Simulation summary

clean (111) facet of Cu, tricarbonyl(trimethylenemethane)ruthenium adsorbed on a full inhibitor layer of ethanol (bound by EtOH → C2H5O* + ½ H2; 4.7 per nm²), less one molecule per cell,, simulation cell cross-section 1.48 nm² / r2SCAN+rVV10 (remark: the inhibitors move aside, over an unknown barrier) / shortest H–Cu distance between the molecule and the surface (H in the molecule, Cu in the surface): 2.72 Å / vertical position of the precursor's Ru atom relative to the topmost non-hydrogen atom of the unperturbed layer, positive above: 1.6 Å / total Bader charge of the adsorbed molecule: -0.07 e
Cu2O(100) with 5.6 bridging OH per nm² (a model of copper's native oxide), (benzene)(1,3-cyclohexadiene)ruthenium adsorbed, 1.43 nm² cell / r2SCAN+rVV10 / shortest H–Cu distance between the molecule and the surface (H in the molecule, Cu in the surface): 2.43 Å / adsorption-induced elongation of the molecule's longest-stretched Ru-C bond: 4 % / total Bader charge of the adsorbed molecule: 0.01 e